Calculated properties

CsFeO2 [P21/c, No. 14] / r2SCAN+U / net spin moment: 0.0 μ_B/atom
LaCo2As3 [Pmmn] / r2SCAN+rVV10 (remark: the magnetic order is undecided) / net spin moment: 0.1 μ_B/atom
Ni3O4 [Cmmm, No. 65] / r2SCAN+U / net spin moment: 0.0 μ_B/atom
EuYBiAuO6 [P-1] / r²SCAN (remark: the magnetic order is undecided) / net spin moment: 0.6 μ_B/atom
Cu2Ga5O2N [Cc] / r²SCAN / net spin moment: 0.0 μ_B/atom
Y3AlSb4 [Pnma, No. 62] / r2SCAN+rVV10 / net spin moment: 0.0 μ_B/atom
Zr3O2N2I2 [P-3m1, No. 164] / r2SCAN+rVV10 / net spin moment: 0.0 μ_B/atom
TlNiInI6 [P-1, No. 2] / r2SCAN+U+rVV10 (remark: the magnetic order is undecided) / net spin moment: 0.2 μ_B/atom
Cu3VS3 [P-1, No. 2] / r2SCAN+rVV10 / net spin moment: 0.0 μ_B/atom
HfMo2O6 [P21] / r²SCAN / net spin moment: 0.0 μ_B/atom
CoThCl6 [P21/c, No. 14] / r2SCAN+U+rVV10 / net spin moment: 0.0 μ_B/atom
Zr2Mo2Si [C2/m, No. 12] / r²SCAN / net spin moment: 0.0 μ_B/atom